We ran PET-OMAD-S (machine-learned potential) on Sr2AsBr (R-3m) (biaxially strained by +3.6% in the (0001) plane) and found that its energy relative to the unstrained cell is 15.16 meV/atom and its mean in-plane stress, positive in tension is 2.095 GPa. We ran SG4 on ordered Ga0.2Al0.8N (Imm2) (uniaxially strained by +1% along [100], zero transverse strain) and found that its energy relative to the unstrained cell is 1.221 meV/atom and its uniaxial stress, positive in tension is 3.862 GPa. When magnesium peroxide (MgO2) (Pa-3) (biaxially strained by -3% in the (001) plane) is calculated with AM05, the energy relative to the unstrained cell is 16.00 meV/atom and the mean in-plane stress, positive in tension is -9.321 GPa. When Sb4O2S2TeSe (Cm) (+2% uniaxial strain along [010], other dimensions held) is calculated with r2SCAN+D3(BJ), the energy relative to the unstrained cell is 3.076 meV/atom and the uniaxial stress, positive in tension is 2.045 GPa. We ran DFT (r2SCAN) on tetragonal scheelite bismuth vanadate ((110)-plane biaxial strain: +3%, cell clamped out of plane) and found that its energy relative to the unstrained cell is 17.30 meV/atom and its mean in-plane stress, positive in tension is 5.581 GPa. When YPd (Cmcm) (uniaxially strained by +2.4% along [010], zero transverse strain) is calculated with MACE-MPA-0 (machine-learned potential), the energy relative to the unstrained cell is 4.957 meV/atom and the uniaxial stress, positive in tension is 2.765 GPa. When Sn2ZrF8 (C2/m) (biaxially strained by +1.2% in the (001) plane) is calculated with rVV10, the energy relative to the unstrained cell is 0.966 meV/atom and the mean in-plane stress, positive in tension is 0.769 GPa. When AlBP2 (R3m) (+2% uniaxial strain parallel to [0001]) is calculated with DFT-PBEsol, the energy relative to the unstrained cell is 4.994 meV/atom and the uniaxial stress, positive in tension is 5.057 GPa. We ran DFT-PBEsol on 2H-barium nickelate (P63/mmc) (-2% uniaxial strain parallel to [0001]) and found that its energy relative to the unstrained cell is 4.025 meV/atom and its uniaxial stress, positive in tension is -5.047 GPa. When pyrophyllite dehydroxylate (Al2Si4O11) (biaxially strained by +2.25% in the (001) plane) is calculated with SevenNet-0+D3(BJ) (machine-learned potential), the energy relative to the unstrained cell is 12.05 meV/atom and the mean in-plane stress, positive in tension is 6.710 GPa. When BaBiO2I (I4mm) (applied [100]–[001] shear of +2.25%) is calculated with DFT (r2SCAN), the energy relative to the unstrained cell is 0.533 meV/atom and the shear stress is 0.307 GPa. We ran DFT-PBEsol on ordered Sc0.5Al0.5N (I41/amd) (biaxially strained by -4.5% in the (110) plane) and found that its energy relative to the unstrained cell is 75.56 meV/atom and its mean in-plane stress, positive in tension is -28.77 GPa.